ωB97M-V//ωB97X-D3(BJ) gives the gas-phase dissociation TiF2Cl⁺ → TiF2 + Cl⁺ (remark: not checked against measurements) a dissociation energy D_0 of 8.35 eV.
ωB97M-V//ωB97X-D3(BJ) gives the gas-phase dissociation SnO(OH)2⁺ → Sn(OH)2 + O⁺ (remark: not checked against measurements) a dissociation energy D_0 of 6.49 eV.
ωB97M-V//ωB97X-D3(BJ) predicts that the gas-phase dissociation Zr(MeCp)(OMe)⁺ → Zr(MeCp)⁺ + OCH3 (remark: not checked against measurements) has a dissociation energy D_0 of 4.95 eV.
ωB97M-V//ωB97X-D3(BJ) gives the gas-phase dissociation AcOtBu⁺ → tBu⁺ + OAc (parent molecule: tert-butyl acetate) (remark: not checked against measurements) a dissociation energy D_0 of 0.89 eV.
ωB97M-V//ωB97X-D3(BJ) predicts that gas-phase fragmentation of the SiBr2⁻ anion to SiBr⁻ and atomic bromine (remark: not checked against measurements) has a dissociation energy D_0 of 3.81 eV.
ωB97M-V//ωB97X-D3(BJ) gives the NH2⁻ + IrF3 fragmentation channel of gas-phase IrF3(NH2)⁻ (remark: not checked against measurements) a dissociation energy D_0 of 5.83 eV.
ωB97M-V//ωB97X-D3(BJ) gives the gas-phase dissociation ZnMe2(SMe2)⁺ → ZnMe(SMe2)⁺ + CH3 (remark: not checked against measurements) a dissociation energy D_0 of 0.40 eV.
ωB97M-V//ωB97X-D3(BJ) predicts that gas-phase fragmentation of the AsFBr2⁻ anion to AsFBr⁻ and atomic bromine (remark: not checked against measurements; a ground state's spin is unsure) has a dissociation energy D_0 of 2.88 eV.